DFT results

formula, space group, functional, calculated blueshift of the absorption onset from the bandgap [eV], energy at which direct absorption first reaches 10 per micrometre [eV], α_dir(589 nm) [per μm], ideal solar cell efficiency for a 0.5 μm thick absorber with direct absorption only [%]
double perovskite La2ZnIrO6, -, r2SCAN shifted to the HSE06 gap, 0.04, 1.57, 2.9, 21.6
AlGeS, R-3m, r2SCAN+rVV10 shifted to the HSE06 gap, 1.30, 3.02, 0.39, 9.3
Sb2Te2S, R-3m, r2SCAN+rVV10 shifted to the HSE06 gap, 0.38, 1.27, 69, 10.7
PdZrTe2, P3m1, r2SCAN+rVV10 shifted to the HSE06 gap, 0.64, 1.81, 19, 9.3
FeCr2TiO6, P1, r2SCAN+U shifted to the HSE06 gap, 0.09, 3.59, 0.00, 16.2
NaCu2PSe4, I-42m, r2SCAN shifted to the HSE06 gap, 0.26, 2.48, 0.00, 16.2
SnGe2Br6, P-3m1, r2SCAN+rVV10 shifted to the HSE06 gap, 0.59, 3.69, 0.00, 5.5
NaAgC2, P4/mmm, r2SCAN shifted to the HSE06 gap, 1.69, 3.69, 0.00, 0.6